SevenNet-l3i5 (machine-learned potential) predicts that hexagonal AlCu in P-6m2, no. 187 (+2.4% (0001) biaxial strain) has an E(ε) − E(0) of 6.638 meV per atom and a mean biaxial stress (tension positive) of 3.092 GPa.
PET-MAD-S 1.6 (machine-learned potential) predicts that orthorhombic Sr2Cu3InO7 in Pmmm, no. 47 (+2% [001] uniaxial strain, lateral dimensions fixed) has an E(ε) − E(0) of 2.660 meV per atom and an applied uniaxial stress (σ > 0 for tension) of 3.364 GPa.
SevenNet-l3i5 (machine-learned potential) predicts that Sr2TiSnO6 in Fm-3m (+1% biaxial strain in the (001) plane) has an E(ε) − E(0) of 2.424 meV per atom and a mean biaxial stress (tension positive) of 2.915 GPa.
DFT-PBE predicts that In3Al2As2Sb3 in R3m (+2% biaxial strain in the (0001) plane) has an E(ε) − E(0) of 7.063 meV per atom and a mean biaxial stress (tension positive) of 1.775 GPa.
MACE-MPA-0 (machine-learned potential) gives Cu2SnS3 in Cc (-1.6% uniaxial strain along [010]) an E(ε) − E(0) of 1.052 meV per atom and an applied uniaxial stress (σ > 0 for tension) of -1.024 GPa.
EAM (force field) gives Ti3Al5 in Pmmm (+1% uniaxial strain along [100]) an E(ε) − E(0) of 0.612 meV per atom and an applied uniaxial stress (σ > 0 for tension) of 1.177 GPa.
PET-OMat-S (machine-learned potential) gives trigonal AlBNP in P3m1, no. 156 ((0001) biaxial strain, ε_∥ = +2%, ε_⊥ = 0) an E(ε) − E(0) of 11.45 meV per atom and a mean biaxial stress (tension positive) of 7.519 GPa.
rigid-ion Morse (force field) predicts that monoclinic TiSi2O6 in C2, no. 5 (uniaxially strained by -1.2% along [010]) has an E(ε) − E(0) of 0.387 meV per atom and an applied uniaxial stress (σ > 0 for tension) of -0.703 GPa.